Calculated properties

rev-vdW-DF2 gives the band of the bend of OH bonded to Si (the higher in wavenumber of 2 such; one mode per cell) at the reacting site after the step O-H* + Hf(MeCp)2Me(OMe) → O-Hf(MeCp)Me(OMe)* + MeCpH on α-cristobalite SiO2(101) surface with 4.9 single silanol groups per nm² (computational cell 1.6 nm² in area) (remark: such values missed their lab check in r2SCAN+rVV10; the product may have lower forms) a ν̃_harm of 1065 1/cm.